DFT results

Task: estimate the PBE+D3(BJ) result for Nb2S3Se [P3m1, no. 156].
Answer: volume 19 Å³/atom